Formula & Symmetry & Theory & Volume [Å³/atom] \\
\hline
SrCa₃F₈ & Pm3̄m & PBEsol & 14.0 \\